First-principles data

According to r2SCAN, an O atom (neighbours Ga at 1.82 Å (which has 4 O), Zn at 1.97 Å (3 O), In at 2.09 Å (5 O); 2.41 Å from the defect) at an O vacancy (charge 0; the missing O was bonded to 1 In, 1 Ga and 1 Zn; nearest metals Zn at 1.7 Å, Ga at 1.7 Å, In at 2.5 Å, Ga at 2.6 Å and In at 2.9 Å) in InGaZnO₄ (amorphous) (remark: not checked against measurements; a learned potential made the glass; includes a lasting rearrangement of the glass; with the core hole its sign may differ) has an initial-state O 1s core-level shift (CLS) from the mean O binding energy in the defect-free film of 0.13 eV and an initial-state contribution to the O 1s binding energy shift, referenced to the same atom with no defect present of -0.62 eV.